Calculated properties

We ran r²SCAN on r²SCAN+rVV10 geometries on the adsorbed product of the step O-H* + O-InMe2* → (O)2InMe* + CH4 (earlier: InMe3 binds at O-H and loses Me as CH4) on amorphous SiO2 surface at a coverage of 4.1 OH per nm² (surface coverage 0.69 nm⁻²) (remark: one small patch, and a learned potential made the glass; the surface is metastable, as it has a lower form; the product may have lower forms) and found that its adsorbate-induced vacuum level shift relative to the adsorbate-free surface is -0.47 eV.